DFT results

PdMnLaSb$_{2}$ (P4/nmm) was studied in SevenNet-0 (machine-learned potential), where its E$_{form}$ equals -0.65 eV per atom.
Within optB88-vdW, ordered In$_{2}$S$_{0.5}$Te$_{2.5}$ (C2/m) (remark: doubtful: it includes the strain energy of another functional's geometry) is found to have an E$_{form}$ of -0.25 eV per atom.
Pb$_{2}$SrTe$_{2}$Se (Immm) was studied in PBEsol, where its E$_{form}$ equals -0.88 eV per atom.
C$_{6}$H$_{8}$As$_{2}$ (P2$_{1}$/c) was studied in LDA (remark: doubtful: it includes the strain energy of another functional's geometry), where its E$_{form}$ equals 0.08 eV per atom.
Within PBEsol, In$_{2}$Pd$_{2}$AgNi (P3m1) is found to have an E$_{form}$ of -0.31 eV per atom.
Ce$_{2}$N$_{2}$Cl$_{5}$ (Cmmm) was studied in HSE06 (remark: doubtful: it includes the strain energy of another functional's geometry), where its E$_{form}$ equals -0.97 eV per atom.
MgB$_{2}$GeO$_{6}$ (R$\bar{3}$) was studied in r2SCAN, where its E$_{form}$ equals -2.52 eV per atom.
Al$_{6}$ScCa (P4/mmm) was studied in PET-OMat-S (machine-learned potential), where its E$_{form}$ equals -0.29 eV per atom.